Calculated properties

Compound; Case; Functional; Remark; Activation energy of the defect's diffusivity at charge +1, 100 to 400 °C [eV]; log10 D0 (cm²/s), q = +1, 100–400 °C
interstitial H in a non-crystalline In-Al-Zn mixed oxide (In:Al:Zn = 3:1:2 by moles of metal); model 6 (154 atoms/cell); HSE06 + transition-state theory with r²SCAN prefactors; "a learned potential made the glass; the activation energy is too high, to judge by measurements on In-Ga-Zn oxides"; 1.00; -1.9